Computed values

compound & space group & system & theory & volume [Å3/atom] \\
\hline
La$_2$TiBiO$_6$ (lanthanum titanium bismuth oxide) & R3, No. 146 & pressure: 4 GPa & DFT (PBEsol) & 14.4 \\